DFT results

Calculations on a sheet of alpha-HgI2 (P42/nmc) (2 layers) with GLLB-SC yield a CBM effective mass of 0.32 mₑ.